Calculated properties

We ran r²SCAN on an O vacancy near the interface of amorphous SiO2 on amorphous InGaZnO4 (0.7 Å into the amorphous InGaZnO4 from interface 2) (remark: one site in one model; one charge is only metastable; the glass itself may hold the carrier; includes a wider rearrangement of the stack; an unsure charge correction; a lower structure may be missing; the same calculation in HSE06 missed its lab check) and found that its +2/0 CTL referenced to the VBM of amorphous InGaZnO4 is 2.39 eV.